r2SCAN+SOC run on orthorhombic Lu₂Ni₂In [#65], with the a axis shorter than b (remark: not checked against measurements) finished: squared Drude plasma frequency (ħω_p)² along a = 29.5 eV², square of the intraband plasma energy along the b axis = 8.24 eV², cc component of the squared intraband plasma frequency, (ħω_p,cc)² = 27.6 eV²
r2SCAN run on Nb3B4 [Immm] (remark: not checked against measurements) finished: squared Drude plasma frequency (ħω_p)² along a = 39.9 eV², square of the intraband plasma energy along the b axis = 32.5 eV², cc component of the squared intraband plasma frequency, (ħω_p,cc)² = 29.5 eV²
r2SCAN run on WNi4 [I4/m] (remark: not checked against measurements) finished: squared Drude plasma frequency (ħω_p)² along a = 8.47 eV², cc component of the squared intraband plasma frequency, (ħω_p,cc)² = 15.9 eV²
r2SCAN+SOC run on orthorhombic MoCo₂B₄ [#71] (remark: not checked against measurements) finished: squared Drude plasma frequency (ħω_p)² along a = 14.7 eV², square of the intraband plasma energy along the b axis = 20.9 eV², cc component of the squared intraband plasma frequency, (ħω_p,cc)² = 10.9 eV²